{"formula": "GaLa2Ge2", "sg": "C2/m, No. 12", "xc": "r²SCAN", "electrons per atom (filled shells, La 5d)": 2.1, "band centre from the Fermi level (filled shells, La 5d) [eV]": -2.13, "electrons per atom (filled shells, La 4f)": 0.2, "band centre from the Fermi level (filled shells, La 4f) [eV]": -1.49, "electrons per atom (filled shells, Ga 4s)": 1.0, "band centre from the Fermi level (filled shells, Ga 4s) [eV]": -6.84}
{"formula": "Cu3LaSi", "sg": "I4mm, No. 107", "xc": "r²SCAN", "volume [Å³ per atom]": 17}
{"formula": "FeThAsN", "sg": "P4/nmm, No. 129", "xc": "r²SCAN shifted to the HSE06 gap", "theoretical onset above band gap [eV]": 0.00, "onset of direct absorption at 10 per μm [eV]": 1.78, "direct absorption at 589 nm [per μm]": 29, "efficiency of an ideal solar cell 0.5 μm thick by direct absorption [%]": 31.5}
{"formula": "BiSnZr6", "sg": "Amm2, No. 38", "xc": "r²SCAN", "bulk modulus [GPa]": 104}